Calculated properties

NbAlN2 (niobium aluminum nitride) (space group P-3m1), -1.2% (0001) biaxial strain / DFT-PBE (remark: without LO-TO splitting) / highest zone-center phonon frequency 704 cm⁻¹